DFT results

Rh3GaAs2 (P21/m), (001) surface by the study of adsorption in HSE06+D4 (starting from r2SCAN+rVV10's structures) => adsorption energy ΔE_C calculated with HSE06+D4 2.25 eV